r2SCAN+D3(BJ) run on BiCO3 in R-3m, atomically thin sheet, 2 layers thick finished: cleavage energy = 0.42 J/m2
r2SCAN+D3(BJ) run on Au2BrI in P4_2cm, atomically thin sheet, 2 layers thick finished: cleavage energy = 0.31 J/m2